DFT results

Compound, System, Theory, min. Ca bond length (most stable DW site) [angstrom], Bader charge on Ca at the lowest-energy domain-wall site [e], Shortest bond length of Ca in the energetically favoured domain [angstrom], Bader charge of Ca in its preferred domain [e]
Ca on the Pb site at the 180° ferroelectric domain wall on the (100) plane in tetragonal PbTiO3, "with a and b clamped to SrTiO3, charge 0, defect at (0, 0, 0) of the non-polar parent's cell, one defect per 65 Å² of wall", r2SCAN+rVV10, 2.44, 1.63, 2.45, 1.63